Ni(111) with adsorbed PH3 and no other surface species or termination layer, molecular adsorbate, areal density 1.20 nm⁻²
functional: rev-vdW-DF2
remark: at best metastable, as a reacted form is lower in r2SCAN+rVV10
shortest bond from adsorbate P to surface Ni: 2.13 Å